Simulation summary

crystal  space group  system  experimental value  functional  remark  result
LiSiHF6  C2/c  -  -  r²SCAN+rVV10  -  V/N 11.6 A^3/atom
LiLaSb2  P4/nmm  -  -  r²SCAN  -  mass density 6.00 g/cc; signed distance to the hull of all other phases (positive above) -28 meV atom⁻¹; E_coh 3.71 eV/atom; DOS at EF 0.18 per eV per atom
ScCuS2  P3m1  -  -  r²SCAN, of the electrons alone, at long wavelengths  -  index of refraction 3.052; linear birefringence 0.002
Ca5Sb2As6  C2/m  -  -  r²SCAN  -  V/N 27.1 A^3/atom
CuSb2  Pa-3  -  -  GGA-PBEsol  -  magnetic moment per atom 0.00 μB/atom
AlHgS2  Pbam  -  -  DD-RSH-CAM with spin-orbit coupling  -  calculated difference between the lowest direct and fundamental band gaps (E_dir − Eg) in DD-RSH-CAM 0.00 eV
NiPbF8  P-1  -  -  r²SCAN+rVV10  -  mass density 5.77 g/cc; signed distance to the hull of all other phases (positive above) 3 meV atom⁻¹; E_coh 3.37 eV/atom
HgGeF6  R-3  -  -  r²SCAN  -  magnetic moment per atom 0.00 μB/atom
MgGe2Se2  P-3m1  -  -  r²SCAN+rVV10  -  calculated Kane parameter Ep for the transition across the lowest direct bandgap 7.44 eV; calculated optical absorption edge minus bandgap 0.06 eV
SrKPS4  Pnma  -  -  r²SCAN+rVV10  -  mass density 2.63 g/cc; signed distance to the hull of all other phases (positive above) -17 meV atom⁻¹; E_coh 4.04 eV/atom
PdP4  P2_1/c  -  -  PBEsol, Reuss's bound at 300 K  -  Reuss-averaged bulk modulus at 300 K (PBEsol) 95 GPa
Lu2Se2ClF  Cmcm  -  -  r²SCAN  -  clamped-ion dielectric permittivity ε(∞) 4.68
NbPdGe  Pnma  -  -  r²SCAN  -  formation energy from the elements -0.52 eV/atom
SrGeSeS  P2_1  -  -  r²SCAN+rVV10  -  V/N 24.6 A^3/atom
WTi3C4  P4/mmm  -  -  r²SCAN  -  DOS at EF 0.32 per eV per atom
CHAsO  Cmc21  -  -  HSE06  -  calculated smallest valence-to-conduction band separation at the same k-point 3.84 eV
behierite (TaBO4)  -  -  -  r²SCAN  -  highest zone-centre vibrational wavenumber excluding the longitudinal-optical (LO) shift 1004 cm-1; wavenumber of the most intense Raman band in the 700–1400 cm⁻¹ region 982 cm-1; dS/dΩ of the strongest Raman line within 700–1400 cm⁻¹ 228.9 10⁻⁹ per cm and steradian; total Raman dS/dΩ (non-LO modes, 700–1400 cm⁻¹) 353.2 10⁻⁹ per cm and steradian; integrated intensity of the strongest Raman peak between 700 and 1400 cm⁻¹ relative to the whole spectrum 34 %
SnGeS3  Cc  -  -  DD-r²SCANH with spin-orbit coupling  -  DD-r2SCANH minimum direct gap minus fundamental gap 0.00 eV
Bi2Se3  C2/c  -  Bi2Se3 (R-3m): formation enthalpy = -33.9 kcal/mol (298 K, free-energy function of solid estimated, Knudsen effusion)  r²SCAN+rVV10  -  formation energy from the elements -0.37 eV/atom
RhNbScH2  P4/nmm  -  -  PBEsol with the coupling to phonons  -  electronic specific heat coefficient γ 9.01 mJ/(mol K²)
TiK2S3  Cmcm  -  -  r²SCAN+rVV10  -  V/N 25.9 A^3/atom
Li2La3O6  Fmmm  -  -  r²SCAN  the magnetic order is undecided  largest atom-resolved magnetic moment 0.23 μ_B; spontaneous magnetization 0.00 T; absolute value of the spin polarization at EF 0.0 %; energy of the lowest non-ferromagnetic order relative to the ferromagnetic state -2 meV per magnetic atom
Ga2Mg3N4  P-3m1  -  -  r²SCAN  -  mass density 4.32 g/cc; signed distance to the hull of all other phases (positive above) 131 meV atom⁻¹; E_coh 4.00 eV/atom
KIO2F2  P21  -  KIO2F2 (Pca21): formation enthalpy = -876.6 kJ/mol (single crystal, 298 K)  r²SCAN+rVV10  -  formation energy from the elements -1.58 eV/atom
ScTe  Fm-3m  -  ScTe (hexagonal, P63/mmc): density = 5.65 g/cm³ (298 K)  r²SCAN  -  mass density 5.62 g/cc; signed distance to the hull of all other phases (positive above) 78 meV atom⁻¹; E_coh 4.41 eV/atom; DOS at EF 0.75 per eV per atom
LiBH4  F-43m  -  -  HSE06  -  calculated Eg 7.78 eV
LiNa2F3  C2/m  -  -  PBEsol, of the electrons alone  -  index of refraction 1.397; linear birefringence 0.000
SnOBr2  Immm  -  -  r²SCAN+rVV10  -  m*_DOS,e 0.267 mₑ; minimum directional electron effective mass 0.207 mₑ; heaviest principal electron mass 0.317 mₑ; energy of the next band above the CBM at the same k-point, relative to the CBM 4.43 eV; hole DOS mass 3.166 mₑ; hole effective mass in the lightest direction 1.388 mₑ
Al2Zn2La  I4/mmm  wavelength: 633, thickness: 10  -  GGA-PBEsol  -  C* 1; planar-surface αs 38 %; visible light transmittance of a film 10 nm thick 17 %; hyperbolic bandwidth 0.00 eV; variation of reflectance R with polarisation at 633 nm 7 points
HfZr5  P-62m  -  -  a learned potential, quasi-harmonic to first order, on a structure that the potential relaxed and DFT didn't  -  orientationally averaged coefficient of linear thermal expansion α at 300 K from a machine-learned interatomic potential 6.2 10⁻⁶/K; mean linear thermal expansion coefficient from 300 to 1000 K predicted by a machine-learning potential 6.4 10⁻⁶/K; Grüneisen parameter γ at 300 K (MLIP) 1.07; thermal pressure coefficient αK_T at 300 K (MLIP) 1.86 MPa/K; lattice thermal expansion coefficient (1/a)(da/dT) at 300 K with an ML potential 4.8 10⁻⁶/K; coefficient of thermal expansion in the b direction at 300 K calculated with a machine learning interatomic potential 4.8 10⁻⁶/K
PdTe3Se2  P-3m1  wavelength: 633, thickness: 10  -  r²SCAN  -  spectrally averaged (400–700 nm) volume-normalised absorption of a small nanosphere in water 9.7 μm² per μm³; spectrally averaged (700–1350 nm) volume-normalised absorption of a small nanosphere in water 2.0 μm² per μm³; imaginary part of the interband dielectric function averaged over 800–2500 nm 85.8
VCuLi2O4  I-42m  -  -  r²SCAN+rVV10  -  mass density 3.77 g/cc; signed distance to the hull of all other phases (positive above) 22 meV atom⁻¹; E_coh 5.13 eV/atom